Simulation summary

Compound & Functional & Shortest nearest-neighbor distance across the interface [angstrom] & Interfacial dipole energy [eV] \\
\hline
bcc Ta(110) on an orthorhombic BaSi$_{2}$O$_{5}$(100) substrate & r2SCAN+rVV10 & 2.13 & 4.32 \\